r²SCAN run on Cr₂CN (Ama2) finished: V/N = 8.2 Å³ per atom
r²SCAN run on CaFeSb₂O₆ (R3) finished: V/N = 13.8 Å³ per atom
WC run on TiCu₃Al₈ (C222), pressurized to 12 GPa finished: V/N = 14.1 Å³ per atom
rVV10 run on CS₂ (Cmce), pressurized to 4 GPa finished: V/N = 19.8 Å³ per atom
MEAM (force field) run on Co₃Ni (P6̄m2) finished: V/N = 11.0 Å³ per atom
GFN1-xTB (tight binding) run on ordered AlP₀.₂As₀.₈ (R3̄m), +2.4% uniaxial deformation along [0001] finished: V/N = 16.7 Å³ per atom
r2SCAN-L run on SrMgTi2N4 (P4mm) finished: V/N = 13.5 Å³ per atom
r²SCAN run on Na2PtC6N6 (P-31m) finished: V/N = 16.8 Å³ per atom
MACE-MPA-0 (machine-learned potential) run on Pt₂AgNiSi₄ (Pm) finished: V/N = 14.8 Å³ per atom
HSE06+D3 run on Xe (Fm3̄m) finished: V/N = 72.4 Å³ per atom
GGA-PBEsol run on Nb2CoAl4 (Cm) finished: V/N = 15.1 Å³ per atom
PET-OMat-S (machine-learned potential) run on Ta₂MoSi₂C₅ (P3m1) finished: V/N = 12.5 Å³ per atom